We ran r²SCAN on YScPdPt (Amm2) and found that its average Bader charge of Y is 1.70 e, its average Bader charge of Sc is 1.62 e, its average Bader charge of Pd is -1.44 e and its average Bader charge of Pt is -1.88 e.

We ran r2SCAN+rVV10 on C26H36Br2N4O6 (P-1) and found that its average Bader charge of C is 0.37 e, its average Bader charge of H is 0.09 e, its average Bader charge of O is -1.24 e, its average Bader charge of N is -1.34 e and its average Bader charge of Br is -0.07 e.

We ran r²SCAN on YVN2 (P63/mmc) and found that its average Bader charge of Y is 1.84 e, its average Bader charge of V is 1.61 e and its average Bader charge of N is -1.73 e.

When Sc3Zr3MnAs2 (P-62m) is calculated with r²SCAN, the average Bader charge of Sc is 1.40 e, the average Bader charge of Zr is 0.72 e, the average Bader charge of Mn is -2.37 e and the average Bader charge of As is -2.00 e.

We ran r²SCAN on ScNiPdGa (F-43m) and found that its average Bader charge of Sc is 1.58 e, its average Bader charge of Ni is -0.60 e, its average Bader charge of Pd is -1.04 e and its average Bader charge of Ga is 0.06 e.

When Ag3Zn2Ga6 (R-3m) is calculated with r²SCAN, the average Bader charge of Ag is -0.16 e, the average Bader charge of Zn is 0.06 e and the average Bader charge of Ga is 0.06 e.

We ran r2SCAN+rVV10 on SrSn3Se4 (Pm) and found that its average Bader charge of Sr is 1.50 e, its average Bader charge of Sn is 0.85 e and its average Bader charge of Se is -1.02 e.

We ran r²SCAN on Ca8MgGa2 (Immm) and found that its average Bader charge of Ca is 1.09 e, its average Bader charge of Mg is -2.65 e and its average Bader charge of Ga is -3.05 e.

When CoNi2Sb6 (P-31m) is calculated with r²SCAN, the average Bader charge of Co is -0.21 e, the average Bader charge of Ni is -0.36 e and the average Bader charge of Sb is 0.15 e.

We ran r2SCAN+rVV10 on Tm2(C2O4)3·6H2O (P-1) and found that its average Bader charge of Tm is 2.31 e, its average Bader charge of H is 0.63 e, its average Bader charge of C is 1.76 e and its average Bader charge of O is -1.27 e.

When Ti3Ga2Al3 (Pmmm) is calculated with r²SCAN, the average Bader charge of Ti is 0.90 e, the average Bader charge of Ga is -1.31 e and the average Bader charge of Al is -0.02 e.

When CrW3(PO4)6 (P1) is calculated with r2SCAN+U, the average Bader charge of Cr is 2.06 e, the average Bader charge of W is 3.06 e, the average Bader charge of P is 3.92 e and the average Bader charge of O is -1.45 e.

When Bi4Pd6O19 (I23) is calculated with r²SCAN, the average Bader charge of Bi is 2.07 e, the average Bader charge of Pd is 1.53 e and the average Bader charge of O is -0.92 e.

We ran r2SCAN+rVV10 on BaBeCl4 (P21/m) and found that its average Bader charge of Ba is 1.64 e, its average Bader charge of Be is 1.73 e and its average Bader charge of Cl is -0.84 e.

We ran r²SCAN on Ti2RhPt6 (C2/m) and found that its average Bader charge of Ti is 1.64 e, its average Bader charge of Rh is -0.23 e and its average Bader charge of Pt is -0.51 e.

When RhV3S8 (C2) is calculated with r2SCAN+rVV10, the average Bader charge of Rh is 0.51 e, the average Bader charge of V is 1.57 e and the average Bader charge of S is -0.65 e.